Formula & Case & Theory & Remark & −ΔE for the capture of 2 free H atoms, with q = +2 before and after capture [eV] \\
\hline
O vacancy decorated with 2 H near the interface of amorphous SiO2 on amorphous InGaZnO4 (model no. 2) & 2.3 Å into the amorphous InGaZnO4 from interface 1 & HISS & one site in one model; the defect moves or rebonds away from this site; an unsure charge correction; a lower structure may be missing; not checked against measurements & 3.76 \\